First-principles data

- CaGeN2 in Pca21: r2SCAN static dielectric constant 13.2
- Na4Cu2TiGeO8 in P-1: r2SCAN+U, with HSE06's ε∞ static dielectric constant 15.2
- In5Ta5O4(CN2)F20 in Cm: HSE06 static dielectric constant 26.8
- NdGd3Ge4O14 in R-3m: r2SCAN, with HSE06's ε∞ static dielectric constant 17.8
- LiGe3N4 in Pbca: r2SCAN+rVV10 static dielectric constant 9.5
- ordered Sc0.125Al0.875N in Cm: HSE06 static dielectric constant 8.8
- Cu6Cr3RhMo4O24 in R-3: r2SCAN, with HSE06's ε∞ static dielectric constant 30.2
- CaGa3AlThN6 in P1: PBEsol static dielectric constant 17.2
- In2AlSb3 in I-4m2: HSEsol static dielectric constant 13.7
- AgSi2As3 in Cmc21: HSEsol static dielectric constant 13.7
- Na3BiSb2Se6 in P-1: r2SCAN static dielectric constant 34.9
- Tm10Zr4O23 (thulium zirconium oxide) in Amm2: r2SCAN0 static dielectric constant 10.2